DFT results

Within r²SCAN, intermetallic YPd₃Au₄ (Immm) is found to have an unscreened intraband plasma energy of 4.36 eV, a minimum unscreened plasma energy over polarizations of 3.54 eV, a solar-weighted absorptance of an optically thick sample of 40 %, a T_lum (film thickness 10 nm) of 24 %, a width of the photon-energy range with hyperbolic dispersion of 0.00 eV and a ⟨ε2^inter⟩ (800–2500 nm) of 36.